Computed values

| formula | system | functional | remark | oxygen partial atomic charge (IAO scheme, ground state) [e] |
|---|---|---|---|---|
| Al<sub>2</sub>O<sub>3</sub>/SiO<sub>2</sub> gate stack on Si(001) | O atom (bonded to 3 Al at 1.76 to 1.98 Å; 4.8 Å into the amorphous Al2O3 from the SiO2/Al2O3 interface nearest the channel's lower face) in a stack | HSE06 | one small model of the interface | -0.88 |
| SiO2 on Si(001) (model 3) | O atom (bonded to 2 Si at 1.62 to 1.64 Å with an angle of 132°; 5.3 Å from the defect's centre; 1.6 Å into the amorphous SiO2 from the interface) at a regular Si-Si bond with added F (charge 0; spin moment 1 μB; 0.5 Å into the Si from the interface) in a stack | HSE06 | one small model of the interface; the passivant doesn't stay bonded at the defect; the named bond stays whole, and another breaks | -0.90 |
| o-HfO<sub>2</sub>(100)/a-SiO<sub>2</sub> heterostructure | O atom (bonded to 2 Si at 1.64 to 1.65 Å with an angle of 127°; 6.2 Å into the amorphous SiO2 from the interface) in a stack | HSE06 | one small model of the interface | -0.91 |
| HfO2/SiO2 on Si(001) | O atom (bonded to 3 Hf at 1.95 to 2.23 Å; 0.1 Å into the amorphous SiO2 from the SiO2/HfO2 interface nearest the channel's lower face) in a stack | HSE06 | one small model of the interface | -0.72 |
| amorphous SiO2 on rutile SnO2(101) | O atom (bonded to 2 Si at 1.61 to 1.67 Å with an angle of 122°; 1.9 Å into the amorphous SiO2 from the interface) in a stack | HSE06 | one small model of the interface | -0.94 |
| nitrided SiO<sub>2</sub> on the (0001) and (000-1) faces of 4H-SiC | added O atom (bonded to 1 C at 1.41 Å and 2 Si at 1.79 Å; 0.8 Å into the 4H-SiC from the interface at the C face (000-1) of 4H-SiC) at interstitial O (charge +1; spin moment 1 μB; 0.8 Å into the 4H-SiC from the interface at the C face (000-1) of 4H-SiC) in a stack | HSE06 | one small model of the interface; a lower structure may be missing | -0.56 |
| all-amorphous Al<sub>2</sub>O<sub>3</sub>-on-SiO<sub>2</sub> stack | O atom (bonded to 1 H at 1.00 Å and 2 Al at 1.77 to 1.80 Å; bonded to the added H; 1.2 Å into the amorphous Al2O3 from the interface) at interstitial H (charge +1; 0.4 Å into the amorphous Al2O3 from the interface) in a stack | HSE06 | one small model of the interface | -0.80 |
| Al2O3 on Al0.25Ga0.75N(0001) | O atom (bonded to 4 Al at 1.78 to 2.07 Å; 4.9 Å into the amorphous Al2O3 from the interface at the Ga face (0001) of Al0.25Ga0.75N) in a stack | HSE06 | one small model of the interface; the glass has partly ordered | -0.87 |
| As-terminated In<sub>0.5</sub>Ga<sub>0.5</sub>As(001)/Al<sub>2</sub>O<sub>3</sub> heterostructure | O atom (bonded to 4 Al at 1.88 to 2.15 Å; 1.8 Å into the amorphous Al2O3 from the interface) in a stack | HSE06 | one small model of the interface; the alloy is an ordered stand-in | -0.87 |
| amorphous InGaZnO<sub>4</sub> with an amorphous SiO<sub>2</sub> overlayer (model #2) | O atom (bonded to 2 Ga at 1.82 to 1.90 Å and 1 Zn at 1.97 Å; 7.0 Å into the amorphous InGaZnO4 from the interface) in a stack | HSE06 | one small model of the interface | -0.94 |
| all-amorphous Al<sub>2</sub>O<sub>3</sub>-on-InGaZnO<sub>4</sub> stack | O atom (bonded to 1 Ga at 1.82 Å, 1 Al at 1.82 Å and 1 In at 2.15 Å; 2.6 Å from the defect's centre; 0.2 Å into the amorphous Al2O3 from the interface) at an O vacancy with added N (charge -1; 2.6 Å into the amorphous Al2O3 from the interface) in a stack | HSE06 | one small model of the interface; includes a wider rearrangement of the stack | -0.84 |
| amorphous Al2O3 on amorphous In3GaZn2O8 | O atom (bonded to 1 Al at 1.80 Å, 1 Ga at 1.87 Å and 1 In at 2.20 Å; 0.2 Å into the amorphous Al2O3 from the interface) in a stack | HSE06 | one small model of the interface | -0.83 |
| As-terminated GaAs(001)/Al<sub>2</sub>O<sub>3</sub> heterostructure | O atom (bonded to 2 Al at 1.66 to 1.67 Å with an angle of 167°; 4.7 Å into the amorphous Al2O3 from the interface) in a stack | HSE06 | one small model of the interface | -0.93 |
| In-terminated InAs(001)/Al<sub>2</sub>O<sub>3</sub> heterostructure | O atom (bonded to 3 Al at 1.78 to 1.82 Å; 1.4 Å into the amorphous Al2O3 from the interface) in a stack | HSE06 | one small model of the interface | -0.91 |
| SiO2 on the polar faces of GaN | O atom (bonded to 1 Si at 1.58 Å and 1 Ga at 1.81 Å with an angle of 133°; 2.9 Å from the defect's centre; 3.2 Å into the amorphous SiO2 from the interface at the N face (000-1) of GaN) at interstitial H (charge -1; 4.0 Å into the amorphous SiO2 from the interface at the N face (000-1) of GaN) in a stack | HSE06 | one small model of the interface; atoms move off their sites | -0.90 |
| amorphous SiO2 on monolayer MoS2 | O atom (bonded to 2 Si at 1.62 to 1.63 Å with an angle of 124°; 6.4 Å into the amorphous SiO2 from the interface) in a stack | HSE06 on HSE06+D3(BJ) geometries | one small model of the interface | -0.93 |
| all-amorphous HfO<sub>2</sub>-on-In<sub>3</sub>GaZn<sub>2</sub>O<sub>8</sub> stack | O atom (bonded to 1 Zn at 1.94 Å, 1 Hf at 2.09 Å and 1 In at 2.22 Å; 1.5 Å into the amorphous In3GaZn2O8 from the interface) in a stack | HSE06 | one small model of the interface | -0.99 |
| HfO<sub>2</sub>/SiO<sub>2</sub>/Si<sub>0.75</sub>Ge<sub>0.25</sub>(001) (channel strained to Si) | O atom (bonded to 2 Si at 1.61 to 1.68 Å with an angle of 139°; 1.6 Å from the defect's centre; 0.2 Å into the Si0.75Ge0.25 from the Si0.75Ge0.25/SiO2 interface at the channel's upper face) at a Si dangling bond (backed by one Ge, one O and one Si) (charge +1; 0.9 Å into the Si0.75Ge0.25 from the Si0.75Ge0.25/SiO2 interface at the channel's upper face) in a stack | HSE06 | one small model of the interface; the alloy is an ordered stand-in | -0.86 |
| a-Al<sub>2</sub>O<sub>3</sub> on bixbyite-type In<sub>2</sub>O<sub>3</sub>(001) | O atom (bonded to 3 Al at 1.79 to 1.82 Å; 4.6 Å into the amorphous Al2O3 from the interface) in a stack | HSE06 | one small model of the interface | -0.91 |
| amorphous ZrO2 on amorphous Al2O3 | O atom (bonded to 3 Al at 1.85 to 1.99 Å; 3.4 Å from the defect's centre; 1.6 Å into the amorphous Al2O3 from the interface) at interstitial H (charge +1; 2.2 Å into the amorphous Al2O3 from the interface) in a stack | HSE06 | one small model of the interface; includes a wider rearrangement of the stack | -0.86 |
| SiO<sub>2</sub>/Si<sub>0.75</sub>Ge<sub>0.25</sub>(001) strained to Si | O atom (bonded to 1 H at 0.96 Å and 1 Si at 1.61 Å with an angle of 121°; 5.3 Å into the amorphous SiO2 from the interface) in a stack | HSE06 | one small model of the interface; the alloy is an ordered stand-in | -0.86 |
| HfO2 on Ge(001) | O atom (bonded to 2 Hf at 1.97 to 2.03 Å with an angle of 111°; 1.2 Å into the amorphous HfO2 from the interface) in a stack | HSE06 | one small model of the interface | -0.80 |
| all-amorphous La<sub>2</sub>O<sub>3</sub>-on-SiO<sub>2</sub> stack | O atom (bonded to 2 Si at 1.63 Å with an angle of 155°; 1.0 Å into the amorphous SiO2 from the interface) in a stack | HSE06 | one small model of the interface | -0.93 |
| β-Ga<sub>2</sub>O<sub>3</sub>(-201) capped with amorphous Al<sub>2</sub>O<sub>3</sub> | O atom (bonded to 3 Ga at 1.82 to 1.90 Å; 1.1 Å into the β-Ga2O3 from the interface) in a stack | HSE06 | one small model of the interface; the glass has partly ordered | -0.75 |
| β-Ga<sub>2</sub>O<sub>3</sub>(-201) capped with amorphous SiO<sub>2</sub> | O atom (bonded to 1 Si at 1.60 Å and 1 Ga at 1.82 Å with an angle of 142°; 1.5 Å into the amorphous SiO2 from the interface) in a stack | HSE06 | one small model of the interface | -0.88 |
| SiO<sub>2</sub>/Al<sub>0.25</sub>Ga<sub>0.75</sub>N structure with polar interfaces | O atom (bonded to 1 Si at 1.62 Å and 1 Al at 1.75 Å with an angle of 125°; 0.9 Å into the amorphous SiO2 from the interface at the metal face (0001) of Al0.25Ga0.75N) in a stack | HSE06 | one small model of the interface | -0.93 |
| all-amorphous Hf<sub>0.5</sub>Zr<sub>0.5</sub>O<sub>2</sub>-on-SiO<sub>2</sub> stack | O atom (bonded to 3 Zr at 2.03 to 2.12 Å; 5.6 Å into the amorphous Hf0.5Zr0.5O2 from the interface) in a stack | HSE06 | one small model of the interface | -0.76 |